Simulation summary

At the HSE06+D3 level, C7H6ClN3O4S2 [P1] (biaxially strained by +1.5% in the (001) plane) (remark: doubtful: two programs disagree under rVV10) shows a mean electron effective mass of 4.76 electron masses. At the vdW-DF3-opt1 level, LiSbSe2 [R-3m] shows a calculated band gap of 0.61 eV. At the DFT (PBEsol) level, PdCu8 [I4/mmm] (uniaxial strain ∥ [001]: +2.4%) (remark: doubtful: the k-mesh, or the interpolation on it, may be too coarse) shows a density of states within about 0.2 eV of the Fermi level of 0.284 states/eV per atom. At the DFT (r2SCAN) level, VPd2Ge [I4/mmm] (remark: not the ground state; doubtful: it includes the strain energy of another functional's geometry) shows a formation energy of -0.33 eV per atom. At the DFT (r2SCAN) level, Cr6FeCo5 [Immm] shows a net magnetic moment of 1.44 μB per atom. At the rev-vdW-DF2 level, SnSi4C [P3m1] (ε_biax = -3% in the (0001) plane, all other strains zero) shows a density of states within about 0.4 eV of the Fermi level of 0.257 states/eV per atom, an energy relative to the unstrained cell of 16.86 meV/atom and a mean in-plane stress, positive in tension of -4.595 GPa. At the DFT (r2SCAN) level, B2Al2NP3 [P3m1] shows an elastic constant C44 of 66.56 GPa, a Poisson's ratio (Hill average) of 0.221, a Vickers hardness (empirical estimate) of 14.06 GPa, a longitudinal speed of sound in a polycrystal of 9.620 km/s, a transverse speed of sound in a polycrystal of 5.755 km/s and an elastic Debye temperature of 796.8 K. According to RPA@r2SCAN, W2GaC [R3m] has a formation energy of 0.07 eV per atom.